compound & case & theory & remark & result \\
\hline
bare hexagonal La$_{2}$O$_{3}$(0001) & ordered monolayer of the phosphonic acid C6H7O3P (R-PO(OH)2 → RPO3H* + H*, R = phenyl, H* on a surface anion), packing density 3.74 molecules/nm², 2 per supercell & rev-vdW-DF2 & this kind of calculation missed its lab check; such changes were mostly too negative; protons moved, so the layer isn't quite the equation's product; includes a rearrangement of the surface & coating-induced work function change Δφ from the vacuum level shift under flat-band conditions -0.26 eV \\
clean ruthenium (10$\bar{1}$0) surface & ordered monolayer of the phosphonic acid C4H11O3P (R-PO(OH)2 → RPO3H* + ½ H2, R = butyl), packing density 3.49 molecules/nm², 2 per supercell & r²SCAN+rVV10 on rev-vdW-DF2 geometries & this kind of calculation missed its lab check; such changes were mostly too negative & coating-induced work function change -1.32 eV \\